According to r²SCAN+rVV10, the reaction Si3H8(g) → SiH(SiH3)2* + H* (dissociative adsorption) at facing atoms of two dimer rows (bare Si and bare Si) on Si (001) 2x1 (clean surface) (A<sub>cell</sub> = 2.36 nm²) (remark: not checked against measurements; a state with two lone dangling bonds may have a lower, spin-polarized form) has a relative energy of the product (non-interacting reactants taken as zero) of -2.48 eV.
At the RPBE//r²SCAN+rVV10 level, the etch step (*Si)2SiCl2 + HCl(g) → (*Si)SiCl3 + *SiH (HCl breaking the Si-Si back bond; once the site has reacted with 1 HCl) on Si0.5Ge0.5(100)-(2×1), with one Cl on each dimer atom (at the Si that starts bonded to Cl at 2.06, Cl at 2.07, Si at 2.36 and Si at 2.38 Å, whose 2.38 Å bond breaks, 1.22 nm² cell) (remark: not checked against measurements; includes the strain of a crowded layer; one random arrangement of the alloy; other bonds change too) shows an E<sub>rxn</sub> (product minus isolated reactants) of 1.33 eV.